Calculations on Se₅S (C2) with PBE+rVV10L yield a CBM effective mass of 0.14 m₀.